Calculated properties

Dy3Se2Sn (P-3m1)
functional: r²SCAN+rVV10
remark: 4f moments left out
magnetic moment per atom: 0.0 μ_B/atom

GeNi2Sc (Fm-3m)
functional: r²SCAN
magnetic moment per atom: 0.0 μ_B/atom

GaNV3 (Cmcm)
functional: r²SCAN
remark: the magnetic order is undecided
magnetic moment per atom: 0.0 μ_B/atom

GaIn2Zr (I4/mmm)
functional: r²SCAN
magnetic moment per atom: 0.0 μ_B/atom

Ni4PdPt3 (P4mm)
functional: r²SCAN
magnetic moment per atom: 0.6 μ_B/atom

ZnTi6N4 (Cmcm)
functional: revTPSS
magnetic moment per atom: 0.0 μ_B/atom

MgAl2S4 (R-3m)
functional: HSE06+D3
magnetic moment per atom: 0.0 μ_B/atom

Cd12Zn3SnSe16 (I-43m)
functional: HSEsol
magnetic moment per atom: 0.0 μ_B/atom